Calculated properties

r2SCAN+rVV10 run on CIPS (CuInP2S6) (Cc) finished: G = 21 GPa, modulus of elasticity = 52 GPa
hybrid DFT (HSE06) run on Ba3Lu2O6 (I4/mmm) finished: volume per atom = 18 Å3/atom
DFT (r2SCAN) run on SrZnO2 (Pnma) (remark: without LO-TO splitting) finished: ω_max(Γ) = 652 cm⁻¹
DFT (r2SCAN) run on NaBaFe4As4 (Cmmm) finished: G = 27 GPa, modulus of elasticity = 68 GPa